Calculated properties

1. LaY₂RhPd₂Si₃ [Amm2]: DFT-r2SCAN density of states within about 0.2 eV of the Fermi level 0.408 states/eV per atom
2. HfIr₅Al₄ [P4/mmm], +2.25% uniaxial strain along [001], other dimensions held: BLYP density of states within about 0.2 eV of the Fermi level 0.223 states/eV per atom
3. PdNi₂AgIn₂ [Cmmm]: DFT-PBEsol density of states within about 0.2 eV of the Fermi level 0.610 states/eV per atom
4. Co [Pm3̄n]: r2SCAN+SOC density of states within about 0.2 eV of the Fermi level 1.077 states/eV per atom, largest spin moment on one atom 1.909 μB, largest orbital moment on one atom, in size 0.080 μB [measured: Co (P63/mmc): ordered moment = 1.72 μB (for Co, 0 K, neutron diffraction)]
5. AlB2-type HfB2 [P6/mmm]: r2SCAN-L density of states within about 0.2 eV of the Fermi level 0.104 states/eV per atom
6. W₃Mo₂Ru₃ [Pm], at 10 GPa: DFT (LDA) density of states within about 0.2 eV of the Fermi level 0.981 states/eV per atom
7. NbWRuNi₅ [Pmm2]: SG4 density of states within about 0.2 eV of the Fermi level 1.246 states/eV per atom
8. Li2CaAg2Sb2 [R-3m]: DFT-HSE06 density of states within about 0.2 eV of the Fermi level 0.083 states/eV per atom
9. Fe₂Pt₅Ni₃ [C2/m], +2% uniaxial strain along [010]: BEEF-vdW density of states within about 0.2 eV of the Fermi level 0.962 states/eV per atom, spin polarisation near the Fermi level -47.63 %, largest spin moment on one atom 2.967 μB
10. ordered Zn₄Al₀.₅Ga₀.₅ [C2/m], -1% biaxial strain in the (001) plane: DFT (LDA) density of states within about 0.2 eV of the Fermi level 0.290 states/eV per atom
11. Nb₃Ge₂ [P4/mbm]: DFT-r2SCAN density of states within about 0.2 eV of the Fermi level 0.557 states/eV per atom
12. ZrFePt₄ [F4̄3m]: GAM density of states within about 0.2 eV of the Fermi level 1.089 states/eV per atom, spin polarisation near the Fermi level -61.27 %, largest spin moment on one atom 3.300 μB
13. PbCd₂Se₂Te [P3m1]: SCAN+rVV10 density of states within about 0.2 eV of the Fermi level 0.053 states/eV per atom
14. MgHf2N [R-3m], started as R-3m: MGGAC density of states within about 0.2 eV of the Fermi level 0.457 states/eV per atom, mean Fermi velocity 4.193 10⁵ m/s
15. CaLaNi4As4 [P4/mmm]: vdW-DF-cx density of states within about 0.2 eV of the Fermi level 0.510 states/eV per atom
16. W3ZrS7Se, sheet: DFT-r2SCAN density of states within about 0.2 eV of the Fermi level 0.434 states/eV per atom
17. Nb₅W₄ [I4/mmm], -1% biaxial strain in the (001) plane: DFT-r2SCAN density of states within about 0.2 eV of the Fermi level 0.771 states/eV per atom, energy relative to the unstrained cell 4.363 meV/atom, mean in-plane stress, positive in tension -3.691 GPa
18. DyInCu₃Au [R3m]: DFT-HSE06 (remark: doubtful) density of states within about 0.2 eV of the Fermi level 0.054 states/eV per atom
19. Hf₂Zr₄MnSn₂ [Amm2]: HISS density of states within about 0.2 eV of the Fermi level 0.538 states/eV per atom
20. PuAl₂ [Fd3̄m]: DFT-PBEsol (remark: not the ground state) density of states within about 0.2 eV of the Fermi level 1.937 states/eV per atom, spin polarisation near the Fermi level 76.13 %, shear modulus (Hill average) 34.99 GPa, Young's modulus (Hill average) 91.67 GPa, elastic constant C11 150.5 GPa, elastic constant C12 45.20 GPa
21. Pb₃HgTe₄ [P4/mmm]: vdW-DF-cx (remark: doubtful: the average over energy may be far from the value at the Fermi level itself, and can even change the other way) density of states within about 0.2 eV of the Fermi level 0.343 states/eV per atom
22. InB₃P₂Sb₂ [Cmm2]: r2SCAN+D3(BJ) density of states within about 0.2 eV of the Fermi level 0.426 states/eV per atom
23. BaRh₃Sn₂ [P6/mmm], -2% biaxial strain in the (11-20) plane: r2SCAN+SOC (remark: doubtful) density of states within about 0.2 eV of the Fermi level 0.304 states/eV per atom, energy relative to the unstrained cell 12.96 meV/atom
24. Ca₂Ir₄LiSi₃ [P4̄m2]: vdW-DF3-opt2 density of states within about 0.2 eV of the Fermi level 0.342 states/eV per atom